DFT results

bare (111)-oriented nickel surface, surface Ni atom (bonded to 9 Ni, and to Co of the adsorbate; 0.1 Å below the adsorbate-free surface's top heavy atom) beside the adsorbed product of the step CoCp(CO)2 → Co(C5H5)(CO)* + CO*, coverage 1.20 per nm² by r2SCAN+rVV10 (remark: the product may have lower forms) → d$_{min}$(Ni–Ni) 2.39 angstrom, Ni-Ni bond length (max) 2.51 angstrom, Ni–Co bond length to the adsorbate 2.27 angstrom